compound  space group  theory  heat of formation [eV atom⁻¹]
orthorhombic GaF2  No. 51  r²SCAN+rVV10  -2.46